crystal, space group, method, result
Sc6TeSe3, #11, r2SCAN meta-GGA, average atomic basin volume of scandium from Bader analysis 16.0 Å³; average atomic basin volume of tellurium from Bader analysis 36.5 Å³; average atomic basin volume of selenium from Bader analysis 30.4 Å³
NaAt (sodium astatide), #225, r2SCAN+rVV10 shifted to the HSE06 gap, photon energy hν at the 10 per micron onset of direct absorption 4.44 eV; direct-transition absorption coefficient α(589 nm) 0.00 per μm; η_max of an ideal 0.5 μm thick solar cell (direct transitions only) 1.5 %
SrMo6Te8, R-3, r2SCAN+rVV10, ħω_p 1.12 eV; r.m.s. Fermi speed 1.63 ×10⁵ m/s; figure of merit ρ0λ 76.9 ×10⁻¹⁶ Ω m²; smallest intraband plasma frequency 0.81 eV; maximum plasma frequency 1.24 eV; product of resistivity and electron mean free path along the most favourable axis 65.0 ×10⁻¹⁶ Ω m²
MgCs3Br5, #140, r2SCAN+rVV10, energy separation between the two highest valence bands 0.00 eV